Co at the Al site of the Σ3 (112) symmetric tilt grain boundary about [1-10] in L1₂ Al3Sc, 0.61 solute atoms per nm²
functional: r²SCAN
remark: not checked against measurements
segregation energy from the same sort of site in bulk Al3Sc (negative if bound) (most stable site): -0.21 eV